## SrPtAl (P-62m), on the lattice of CaPtAl
HSE results
density of states N(E) averaged over approximately E<sub>F</sub> ± 0.2 eV: 0.382 states/eV per atom

## CsScGeBr6 (P312), at 1 GPa
DSH results
calculated minimum direct energy gap: 5.238 eV

## ScSbSe<sub>3</sub> (P2<sub>1</sub>/m, no. 11)
PET-OMAD-S (machine-learned potential) results
cell volume per atom: 26.7 Å³/atom

## Co<sub>2</sub>Ca<sub>2</sub>BSi (Immm, no. 71), -3% biaxial strain in the (100) plane, other dimensions held
GGA-PBEsol results
remark: without LO-TO splitting
highest optical phonon frequency at Γ: 915 cm-1

## HfV3P2 (I4mm)
HSE results
lowest optical-branch frequency at the BZ center (negative for an imaginary mode): 119.1 cm-1

## CuIr<sub>3</sub>Sr<sub>2</sub> (R-3m, no. 166)
PET-OMat-S (machine-learned potential) results
bulk modulus: 119 GPa

## ordered PdIn<sub>0.5</sub>Al<sub>0.5</sub> (Fm-3m, no. 225)
LDA results
calculated band gap: 0.00 eV

## SnAu<sub>2</sub>Sc (I4/mmm, no. 139)
PET-OMAD-S (machine-learned potential) results
remark: doubtful
shear modulus (VRH average): 13.24 GPa
VRH Young's modulus: 38.12 GPa
elastic stiffness coefficient c<sub>11</sub>: 145.2 GPa
elastic stiffness coefficient c<sub>12</sub>: 65.59 GPa
elastic stiffness coefficient c<sub>13</sub>: 104.6 GPa
elastic stiffness coefficient c<sub>33</sub>: 106.5 GPa

## MoTi<sub>5</sub> (Cmmm, no. 65)
PET-OMat-S (machine-learned potential) results
lowest optical-branch frequency at the BZ center (negative for an imaginary mode): 85.83 cm-1

## ZrScO (P4/nmm, no. 129)
HSE results
formation enthalpy: -1.97 eV atom⁻¹

## GaAgHf (P-6m2, no. 187)
HSE results
cell volume per atom: 18.1 Å³/atom

## NbTi<sub>2</sub>Si<sub>2</sub> (P4/mbm, no. 127), +3% uniaxial strain along [110]
HSE results
lowest optical-branch frequency at the BZ center (negative for an imaginary mode): 125.2 cm-1

## AuCa<sub>2</sub>N (R3m, no. 160)
PET-MAD-S 1.6 (machine-learned potential) results
lowest optical-branch frequency at the BZ center (negative for an imaginary mode): 82.59 cm-1

## NiTa<sub>3</sub> (Pm-3n, no. 223), on the lattice of V3Ni
GGA-PBEsol results
calculated band gap: 0.00 eV

## cesium hexafluoroiodate(V) (R-3, no. 148)
LDA results
elastic stiffness coefficient c<sub>33</sub>: 55.83 GPa
elastic stiffness coefficient c<sub>44</sub>: 2.82 GPa
Hill-averaged Poisson ratio: 0.351
polycrystalline longitudinal sound velocity: 2.876 km s⁻¹
polycrystalline shear wave velocity: 1.377 km s⁻¹
Debye temperature (elastic): 181.6 K

## TaAgPtZn (I-4m2)
r²SCAN results
cell volume per atom: 15.9 Å³/atom